DFT results

Compound; Case; Functional; Mean Mg–F anchoring bond length, pre-kick [Å]; q(Mg) of the kicked atom (Bader partitioning, before recoil) [e]; Average net atomic charge (Bader) per F atom bonded to it before the recoil is applied [e]
(100) surface of MgO, initially bare, where 2.8 O per nm² are each replaced by 2 F; recoil ejection of Mg from the surface, 1.41 nm² slab at 0 K, outermost Mg launched along the outward normal, 4 bonds to substrate F; r²SCAN; 1.96; 1.74; -0.87